Calculated properties

ordered CaAs0.25P1.75 (Cm) | AM05 (remark: doubtful: it includes the strain energy of another functional's geometry) | ΔE_mix vs. P21/m CaAs2 and P21/m CaP2 -7.199 meV/atom